Calculated properties

TeF4 (space group P212121) | r²SCAN+rVV10 | density: 4.78 g/cm³ | energy above competing phases: -196 meV/atom | cohesive energy: 3.48 eV/atom; vs measured: density 4.21 g/cm³
CaAgBi (space group P63mc) | r²SCAN+rVV10 | density: 7.57 g/cm³ | energy above competing phases: -25 meV/atom | cohesive energy: 3.29 eV/atom
τ-boride Zr2Ni21B6 | DFT (r2SCAN) | density: 8.50 g/cm³ | energy above competing phases: -14 meV/atom | cohesive energy: 5.41 eV/atom | states at Fermi level: 0.66 per eV per atom
Aurivillius-phase SBT (space group Cmc21) | r²SCAN+rVV10 | density: 8.82 g/cm³ | energy above competing phases: -24 meV/atom | cohesive energy: 6.15 eV/atom; vs measured: density 8.801 g/cm³ (from XRD lattice parameters)
Cu3GeP7 (space group P21/m) | DFT (r2SCAN) | density: 4.39 g/cm³ | energy above competing phases: 24 meV/atom | cohesive energy: 3.71 eV/atom
AgNiF3 (space group Cmcm) | DFT (r2SCAN) | density: 6.18 g/cm³ | energy above competing phases: 7 meV/atom | cohesive energy: 3.86 eV/atom
BaCa2Si3O9 (space group P-1) | DFT (r2SCAN) | density: 3.71 g/cm³ | energy above competing phases: -8 meV/atom | cohesive energy: 6.33 eV/atom; vs measured: density 3.67 g/cm³ (walstromite)
LaAgSi2 (space group Cmcm) | DFT-PBEsol | density: 6.37 g/cm³ | energy above competing phases: -11 meV/atom | states at Fermi level: 0.27 per eV per atom
Nb5Se2 (space group I4/mmm) | r²SCAN+D4 | density: 7.76 g/cm³ | energy above competing phases: 12 meV/atom | states at Fermi level: 0.63 per eV per atom
6H-perovskite Ba3MgIr2O9 | DFT (r2SCAN) | density: 7.77 g/cm³ | energy above competing phases: 1 meV/atom | cohesive energy: 5.31 eV/atom | states at Fermi level: 0.30 per eV per atom
Cd2Ir2O7 (space group Fd-3m) | DFT (r2SCAN) | density: 9.24 g/cm³ | energy above competing phases: -68 meV/atom | cohesive energy: 4.34 eV/atom | states at Fermi level: 0.45 per eV per atom
ordered Cd0.5Zn0.5Te0.75Se0.25 (space group C2) | DFT (r2SCAN) | density: 5.64 g/cm³ | energy above competing phases: 25 meV/atom | cohesive energy: 2.41 eV/atom
Sm3TmO6 (space group Ia-3) | r²SCAN+rVV10 | density: 7.63 g/cm³ | energy above competing phases: 12 meV/atom
SmCrB4 (space group Pbam), NM calculation | r²SCAN+rVV10 | density: 6.77 g/cm³
beta-Zr (space group Im-3m) | DFT (r2SCAN) | density: 6.61 g/cm³ | cohesive energy: 5.56 eV/atom | states at Fermi level: 1.687 per eV per atom; vs measured: density 6.45 g/cm³ (β, high-temperature phase, first solid formed on freezing); Zr (α, A3, P63/mmc): cohesive energy 145.5 kcal/mol, or 6.309 eV per atom (heat of sublimation at 298 K)
NiRhAs6 (space group C2/m) | DFT (r2SCAN) | density: 6.79 g/cm³ | energy above competing phases: 31 meV/atom | cohesive energy: 3.74 eV/atom | states at Fermi level: 0.39 per eV per atom